First-principles data

r2SCAN+rVV10 run on benzaldehyde adsorbed on bare α-MoO3(010), non-dissociative adsorption, θ = 0.77 nm⁻² finished: shortest nonbonded distance from O of the adsorbed species to Mo of the substrate surface = 3.28 angstrom, maximum change in C–C bond length upon adsorption = -0.010 angstrom